Within r2SCAN with HSE06 band edges, N on S's site in Cd4OS3 (Pmn21) (site 4b at 0.25 0.33 0.11) is found to have a zero phonon line (hole capture at charge -1) of 0.94 eV, a relaxation energy (hole capture at charge -1) of 0.34 eV, a mean phonon energy (hole capture at charge -1) of 23 meV, a lower bound on the Huang Rhys factor (hole capture at charge -1) of 14.7, a classical barrier to nonradiative capture (hole capture at charge -1) of 0.27 eV and an emission peak if radiative (hole capture at charge -1) of 0.61 eV. The (10-10) surface of BaGeF6 (R-3m) (ending in F (out of 3 F) over 2 F (out of 3 F) and BaGe) was studied in DFT-r2SCAN, where its filled surface states above valence top equals 0.44 eV and its tensile surface stress averaged over directions equals 0.7 N/m. Within r2SCAN+rVV10, monoclinic germanium(IV) selenide (GeSe2) (P21/c) is found to have an exfoliation energy of 12.3 meV/Å², an exfoliation energy of 61 meV/atom, a layer ionisation energy of 6.09 eV, a layer electron affinity of 3.91 eV and a layer thickness between outermost nuclei of 3.62 Å. Within r2SCAN+U, the triclinic CoNa4O4 (101) surface (P-1) (top layer Na, then NaO) is found to have a tensile surface stress averaged over directions of 0.3 N/m.